Computed values

Formula, Space group, Method, Remark, "E_mix (ref. HfTiSi2O8 and HfTiGe2O8, both I-4m2) [meV atom⁻¹]"
HfTiSiGeO8, I-4m2, HSEsol, doubtful: it includes the strain energy of another functional's geometry, -4.712